## NaSrScCl6 in P-31c
r2SCAN+rVV10 results
electron occupation of the 3d subshell per scandium atom: 1.5
electron occupation of the 3p subshell per chlorine atom: 5.6
centre of gravity of the occupied Cl 3p states with respect to the top of the valence band: -1.38 eV

## C6H15N3O10P2 in P21
r2SCAN+rVV10 results
electron occupation of the 2p subshell per oxygen atom: 5.0
centre of gravity of the occupied O 2p states with respect to the top of the valence band: -3.36 eV
electron occupation of the 2p subshell per nitrogen atom: 3.7
centre of gravity of the occupied N 2p states with respect to the top of the valence band: -6.30 eV

## In2ThCl6 in P21/c
r2SCAN+rVV10 results
electron occupation of the 3p subshell per chlorine atom: 5.3
centre of gravity of the occupied Cl 3p states with respect to the top of the valence band: -2.51 eV

## HgCa2Tl3F9 in P-3m1
r2SCAN results
electron occupation of the 2p subshell per fluorine atom: 5.7
centre of gravity of the occupied F 2p states with respect to the top of the valence band: -1.80 eV